First-principles data

Within r2SCAN+rVV10, K$_2$SrAu$_3$Sb$_3$ [P6$_3$/mcm] is found to have a max. eigenvalue of the ω$_p$ tensor of 4.36 eV and a difference between the maximum and minimum plasma frequencies of 3.67 eV.
Within r2SCAN+rVV10, Li3Pt2F [R-3m] is found to have a max. eigenvalue of the ω$_p$ tensor of 7.52 eV and a difference between the maximum and minimum plasma frequencies of 6.76 eV.
Within r2SCAN+rVV10, NaSr$_2$Sn$_3$ [Cmcm] is found to have a max. eigenvalue of the ω$_p$ tensor of 3.58 eV and a difference between the maximum and minimum plasma frequencies of 2.81 eV.
Within r2SCAN+rVV10, KAg$_5$Se [P4/nmm] is found to have a max. eigenvalue of the ω$_p$ tensor of 4.52 eV and a difference between the maximum and minimum plasma frequencies of 3.81 eV.
Within r2SCAN+rVV10, NiTl [P6/mmm] is found to have a max. eigenvalue of the ω$_p$ tensor of 7.48 eV and a difference between the maximum and minimum plasma frequencies of 4.42 eV.
SrGa$_3$ [I4$_1$/amd] was studied in r2SCAN+rVV10, where its max. eigenvalue of the ω$_p$ tensor equals 4.40 eV and its difference between the maximum and minimum plasma frequencies equals 3.05 eV.
La$_2$Os$_2$I [P6$_3$/mmc] was studied in r2SCAN+rVV10, where its max. eigenvalue of the ω$_p$ tensor equals 2.36 eV and its ω$_p$,mid/ω$_p$,min equals 1.7.
V$_2$Mo$_3$Si$_3$ [Fmm2] was studied in r2SCAN+rVV10, where its max. eigenvalue of the ω$_p$ tensor equals 2.62 eV.
Within r2SCAN+rVV10, Chevrel-phase Mo$_3$Te$_4$ is found to have a max. eigenvalue of the ω$_p$ tensor of 1.27 eV and a difference between the maximum and minimum plasma frequencies of 0.45 eV.
Pr$_2$Pt$_8$B [Amm2] was studied in r2SCAN+rVV10, where its max. eigenvalue of the ω$_p$ tensor equals 4.53 eV and its difference between the maximum and minimum plasma frequencies equals 1.94 eV.
Within r2SCAN+rVV10, Ni$_2$TaTe$_3$ [P2$_1$/m] is found to have a max. eigenvalue of the ω$_p$ tensor of 3.02 eV and an in-plane averaged ω$_p$ of 2.31 eV.
Y$_3$RuI$_3$ [P2$_1$/m] was studied in r2SCAN+rVV10, where its max. eigenvalue of the ω$_p$ tensor equals 1.32 eV and its ω$_p$,mid/ω$_p$,min equals 1.2.
Ca$_2$Tl$_9$N [P$\bar{3}$m1] was studied in r2SCAN+rVV10, where its max. eigenvalue of the ω$_p$ tensor equals 5.18 eV and its difference between the maximum and minimum plasma frequencies equals 3.72 eV.
La3H8 [Immm] was studied in r2SCAN+rVV10, where its max. eigenvalue of the ω$_p$ tensor equals 2.95 eV and its difference between the maximum and minimum plasma frequencies equals 1.48 eV.
Within r2SCAN+rVV10, La3Ge3Cl2 [C2/m] is found to have a max. eigenvalue of the ω$_p$ tensor of 2.83 eV and a difference between the maximum and minimum plasma frequencies of 2.19 eV.
Within r2SCAN+rVV10, La$_4$Ge$_4$Br [I$\bar{4}$m2] is found to have a max. eigenvalue of the ω$_p$ tensor of 2.38 eV and an ω$_p$,mid/ω$_p$,min of 3.5.
Li$_2$AgGe [R$\bar{3}$m] was studied in r2SCAN+rVV10, where its max. eigenvalue of the ω$_p$ tensor equals 5.27 eV and its difference between the maximum and minimum plasma frequencies equals 2.79 eV.
Hf5AlPb2 [I4/mcm] was studied in r2SCAN+rVV10, where its max. eigenvalue of the ω$_p$ tensor equals 3.18 eV and its difference between the maximum and minimum plasma frequencies equals 1.32 eV.
Within r2SCAN+rVV10, Li$_5$Pt$_2$ [Cmmm] is found to have a max. eigenvalue of the ω$_p$ tensor of 8.22 eV and a difference between the maximum and minimum plasma frequencies of 4.52 eV.
Y$_2$Tl$_2$N [P$\bar{3}$m1] was studied in r2SCAN+rVV10, where its max. eigenvalue of the ω$_p$ tensor equals 4.75 eV and its difference between the maximum and minimum plasma frequencies equals 2.43 eV.
MoTe [P6$_3$/m] was studied in r2SCAN+rVV10, where its max. eigenvalue of the ω$_p$ tensor equals 0.82 eV and its difference between the maximum and minimum plasma frequencies equals 0.03 eV.
Within r2SCAN+rVV10, Y2GeN2 [P4/nmm] is found to have a max. eigenvalue of the ω$_p$ tensor of 6.85 eV.
1T-tantalum carbosulfide [P$\bar{3}$m1] was studied in r2SCAN+rVV10, where its max. eigenvalue of the ω$_p$ tensor equals 5.05 eV and its in-plane averaged ω$_p$ equals 5.05 eV.
ordered YHg$_{0.5}$Zn$_{1.5}$ [P6/mmm] was studied in r2SCAN+rVV10, where its max. eigenvalue of the ω$_p$ tensor equals 6.12 eV and its difference between the maximum and minimum plasma frequencies equals 2.32 eV.
KCo2As2 [I4/mmm] was studied in r2SCAN+rVV10, where its max. eigenvalue of the ω$_p$ tensor equals 3.75 eV and its difference between the maximum and minimum plasma frequencies equals 2.22 eV.
LaH [P42/mmc] was studied in r2SCAN+rVV10, where its max. eigenvalue of the ω$_p$ tensor equals 3.90 eV and its difference between the maximum and minimum plasma frequencies equals 0.36 eV.
Within r2SCAN+rVV10, Lu$_2$ZrSb$_2$ [Pnma] is found to have a max. eigenvalue of the ω$_p$ tensor of 2.78 eV and an ω$_p$,mid/ω$_p$,min of 1.0.
Within r2SCAN+rVV10, Ti$_2$CSb$_2$ [R$\bar{3}$m] is found to have a max. eigenvalue of the ω$_p$ tensor of 6.91 eV and an in-plane averaged ω$_p$ of 6.91 eV.
ThC2 [P3121] was studied in r2SCAN+rVV10, where its max. eigenvalue of the ω$_p$ tensor equals 5.97 eV and its difference between the maximum and minimum plasma frequencies equals 3.62 eV.
PbTa$_2$Te$_4$ [R$\bar{3}$m] was studied in r2SCAN+rVV10, where its max. eigenvalue of the ω$_p$ tensor equals 3.62 eV and its in-plane averaged ω$_p$ equals 3.62 eV.
RbGa7 [R-3m] was studied in r2SCAN+rVV10, where its max. eigenvalue of the ω$_p$ tensor equals 2.98 eV and its difference between the maximum and minimum plasma frequencies equals 2.17 eV.
rhombohedral Cu$_9$S$_5$ was studied in r2SCAN+rVV10, where its max. eigenvalue of the ω$_p$ tensor equals 2.53 eV and its difference between the maximum and minimum plasma frequencies equals 1.09 eV.